Computed values

1. the reaction Mo(OH)Cl4* + H* → MoCl4* + H2O* on Mo(321): r²SCAN+rVV10//rev-vdW-DF2 (remark: this method puts whole depositions too far uphill) energy change of the surface reaction, each species adsorbed on its own 0.97 eV